DFT results

When rhombohedral HfZrMn$_4$ (R3m, rhombohedral) is calculated with r²SCAN, the magnitude of the Hf spin magnetic moment with spin-orbit coupling is 0.49 μB, the magnitude of the Zr spin magnetic moment with spin-orbit coupling is 0.58 μB, the magnitude of the Mn spin magnetic moment with spin-orbit coupling is 3.05 μB and the total spin moment M$_{spin}$ with spin–orbit coupling (SOC) is 4.35 μB per formula unit.
We ran r²SCAN on hexagonal Hf$_3$C$_2$P (P6$_3$/mmc, hexagonal) and found that its plasma frequency is 4.25 eV, its rms electron group velocity at E$_F$ is 6.73 ×10⁵ m/s, its ρ$_{0λ}$ product is 18.4 ×10⁻¹⁶ Ω m², its minimum plasma frequency is 1.76 eV, its largest principal plasma frequency is 5.05 eV and its figure of merit ρλ along the optimal transport axis is 13.0 ×10⁻¹⁶ Ω m².
When C13H8BBr9N6Pd (P-1) is calculated with r2SCAN+rVV10, the nearest-neighbour C–H distance is 1.08 angstrom, the nearest-neighbour B–H distance is 1.19 angstrom, the nearest-neighbour C–N distance is 1.32 angstrom, the NN C–C separation is 1.39 angstrom, the nearest-neighbour C–Br distance is 1.85 angstrom and the nearest-neighbour Pd–C distance is 2.11 angstrom.
We ran r²SCAN on tetragonal SrNiPdAs$_2$ (I4/mmm, tetragonal) (remark: metallic, and in good metals electrons carry most of the heat) and found that its B/G is 2.21, its compressional wave velocity is 4.69 km s⁻¹, its transverse sound velocity is 2.49 km s⁻¹, its Debye velocity is 2.78 km s⁻¹, its Debye temperature is 314 K and its κ$_{min}$ is 0.77 W/mK.
When La3Rh3Ga (Cmcm) is calculated with r²SCAN, the plasma frequency is 2.52 eV, the rms electron group velocity at E$_F$ is 3.42 ×10⁵ m/s, the ρ$_{0λ}$ product is 29.2 ×10⁻¹⁶ Ω m², the minimum plasma frequency is 1.91 eV, the largest principal plasma frequency is 3.36 eV and the figure of merit ρλ along the optimal transport axis is 18.0 ×10⁻¹⁶ Ω m².
We ran r²SCAN on tetragonal Ba$_4$Cu (I4/m, tetragonal) and found that its formation enthalpy is 0.04 eV atom⁻¹.
When orthorhombic Au$_8$Zn (Immm, orthorhombic) is calculated with r²SCAN, the formation enthalpy is -0.06 eV atom⁻¹.
When cubic Co$_7$Ir (Fm$\bar{3}$m, cubic) is calculated with r²SCAN, the principal EFG component V$_{zz}$ at the Ir site is 0.00 ×10²¹ V/m².